First-principles data

formula & space group & method & reflectance at 450 nm [%] & reflectance at 550 nm [%] & reflectance at 633 nm [%] & reflectance at 650 nm [%] \\
\hline
Tm$_3$Sb & P4$_2$/n & r2SCAN+rVV10 & 37 & 44 & 49 & 50 \\